DFT results

DFT-r2SCAN gives Sc4Pd2AuGa in R-3m an Im ε_inter at ħω = 3 eV of 6.7 and an Im ε_inter at ħω = 5 eV of 12.
DFT-r2SCAN gives Ir4CaP3 in No. 123 an Im ε_inter at ħω = 3 eV of 16 and an Im ε_inter at ħω = 5 eV of 11.
DFT-r2SCAN predicts that CuPtPdHf in No. 119 has an Im ε_inter at ħω = 0.5 eV of 1.7, an Im ε_inter at ħω = 0.75 eV of 3.8, an Im ε_inter at ħω = 1 eV of 7.6, an Im ε_inter at ħω = 1.25 eV of 13, an Im ε_inter at ħω = 1.5 eV of 26 and an Im ε_inter at ħω = 2 eV of 23.
DFT-r2SCAN gives Ba2ZnGe in P21/m an Im ε_inter at ħω = 0.5 eV of 21, an Im ε_inter at ħω = 0.75 eV of 16, an Im ε_inter at ħω = 1 eV of 15, an Im ε_inter at ħω = 1.25 eV of 19, an Im ε_inter at ħω = 1.5 eV of 17 and an Im ε_inter at ħω = 2 eV of 12.
DFT-r2SCAN predicts that IrRhLa2Ge2 in No. 26 has an Im ε_inter at ħω = 0.5 eV of 59, an Im ε_inter at ħω = 0.75 eV of 59, an Im ε_inter at ħω = 1 eV of 48, an Im ε_inter at ħω = 1.25 eV of 26, an Im ε_inter at ħω = 1.5 eV of 15 and an Im ε_inter at ħω = 2 eV of 14.
DFT-r2SCAN predicts that CaGeSi in No. 166 has an Im ε_inter at ħω = 0.5 eV of 0.13, an Im ε_inter at ħω = 0.75 eV of 0.30, an Im ε_inter at ħω = 1 eV of 1.4, an Im ε_inter at ħω = 1.25 eV of 2.9, an Im ε_inter at ħω = 1.5 eV of 3.8 and an Im ε_inter at ħω = 2 eV of 9.2.
DFT-r2SCAN gives InHf2P in No. 160 an Im ε_inter at ħω = 3 eV of 15 and an Im ε_inter at ħω = 5 eV of 10.
DFT-r2SCAN gives Co2MoNb2Ta in No. 42 an Im ε_inter at ħω = 0.5 eV of 115, an Im ε_inter at ħω = 0.75 eV of 68, an Im ε_inter at ħω = 1 eV of 53, an Im ε_inter at ħω = 1.25 eV of 45, an Im ε_inter at ħω = 1.5 eV of 43 and an Im ε_inter at ħω = 2 eV of 35.
DFT-r2SCAN gives AgSe3 in I4/mmm an Im ε_inter at ħω = 0.5 eV of 135, an Im ε_inter at ħω = 0.75 eV of 67, an Im ε_inter at ħω = 1 eV of 24, an Im ε_inter at ħω = 1.25 eV of 12, an Im ε_inter at ħω = 1.5 eV of 6.7 and an Im ε_inter at ħω = 2 eV of 3.2.
r2SCAN+rVV10 predicts that Sr2CaYTe4 in P2/m has an Im ε_inter at ħω = 3 eV of 1.6 and an Im ε_inter at ħω = 5 eV of 8.2.
DFT-r2SCAN predicts that Ti2Zr2Sc in No. 127 has an Im ε_inter at ħω = 0.5 eV of 50, an Im ε_inter at ħω = 0.75 eV of 40, an Im ε_inter at ħω = 1 eV of 34, an Im ε_inter at ħω = 1.25 eV of 33, an Im ε_inter at ħω = 1.5 eV of 29 and an Im ε_inter at ħω = 2 eV of 27.
DFT-r2SCAN predicts that AlAgMgY in No. 216 has an Im ε_inter at ħω = 3 eV of 20 and an Im ε_inter at ħω = 5 eV of 5.7.
DFT-r2SCAN predicts that Co2FeAl in P4/mmm has an Im ε_inter at ħω = 3 eV of 15 and an Im ε_inter at ħω = 5 eV of 5.9.
DFT-r2SCAN gives PtIr3La2Sb4 in No. 115 an Im ε_inter at ħω = 0.5 eV of 58, an Im ε_inter at ħω = 0.75 eV of 31, an Im ε_inter at ħω = 1 eV of 19, an Im ε_inter at ħω = 1.25 eV of 17, an Im ε_inter at ħω = 1.5 eV of 16 and an Im ε_inter at ħω = 2 eV of 11.
DFT-r2SCAN predicts that InAu4Sr3 in No. 71 has an Im ε_inter at ħω = 3 eV of 4.8 and an Im ε_inter at ħω = 5 eV of 4.2.
DFT-r2SCAN predicts that Ru3YB2 in No. 191 has an Im ε_inter at ħω = 0.5 eV of 57, an Im ε_inter at ħω = 0.75 eV of 46, an Im ε_inter at ħω = 1 eV of 52, an Im ε_inter at ħω = 1.25 eV of 46, an Im ε_inter at ħω = 1.5 eV of 19 and an Im ε_inter at ħω = 2 eV of 14.
DFT-r2SCAN gives La2Pd3PtAs4 in P-4m2 an Im ε_inter at ħω = 3 eV of 11 and an Im ε_inter at ħω = 5 eV of 8.0.
DFT-r2SCAN predicts that Ba2AuIn4Ga3 in P-4m2 has an Im ε_inter at ħω = 3 eV of 15 and an Im ε_inter at ħω = 5 eV of 5.0.
DFT-r2SCAN gives MnRhIr2 in P4/mmm an Im ε_inter at ħω = 3 eV of 20 and an Im ε_inter at ħω = 5 eV of 5.6.
DFT-r2SCAN gives InZnPtPd in No. 216 an Im ε_inter at ħω = 3 eV of 5.7 and an Im ε_inter at ħω = 5 eV of 7.8.
DFT-r2SCAN predicts that TiInCuSe2S in No. 63 has an Im ε_inter at ħω = 3 eV of 9.1 and an Im ε_inter at ħω = 5 eV of 8.2.
DFT-r2SCAN predicts that AlZnV2 in No. 123 has an Im ε_inter at ħω = 0.5 eV of 18, an Im ε_inter at ħω = 0.75 eV of 12, an Im ε_inter at ħω = 1 eV of 15, an Im ε_inter at ħω = 1.25 eV of 17, an Im ε_inter at ħω = 1.5 eV of 18 and an Im ε_inter at ħω = 2 eV of 26.
r2SCAN+rVV10 predicts that Sn2InSe4 in No. 122 has an Im ε_inter at ħω = 0.5 eV of 2.7, an Im ε_inter at ħω = 0.75 eV of 1.5, an Im ε_inter at ħω = 1 eV of 1.4, an Im ε_inter at ħω = 1.25 eV of 2.2, an Im ε_inter at ħω = 1.5 eV of 7.3 and an Im ε_inter at ħω = 2 eV of 11.
DFT-r2SCAN predicts that AlCaLiSi2 in No. 119 has an Im ε_inter at ħω = 3 eV of 17 and an Im ε_inter at ħω = 5 eV of 8.0.